formula; space group; system; theory; remark; top zone-centre optical mode [cm^-1]
HfSn3S3Se5; P3m1; -; r2SCAN+D3(BJ); without LO-TO splitting; 329
Pt2TiS2Se4; P3m1; -1.5% biaxial strain in the (0001) plane, other dimensions held; rVV10; without LO-TO splitting; 313
NiRhSrBaO6; F-43m; -; GGA-PBEsol; "doubtful; without LO-TO splitting"; 543
Rh5Ni; P4/mmm; -2% uniaxial strain along [001]; MACE-MPA-0 (machine-learned potential); without LO-TO splitting; 229
ZnAgCaSi2; I-4m2; -; r2SCAN meta-GGA; without LO-TO splitting; 457
CdPb6Se7; I4/mmm; -; GGA-PBEsol; without LO-TO splitting; 174
ZnNa2GeS3Te; Cm; on the lattice of Ag2ZnGeS3Te; r2SCAN meta-GGA; without LO-TO splitting; 399
TiSn2Te6; C2/m; -; rVV10; without LO-TO splitting; 209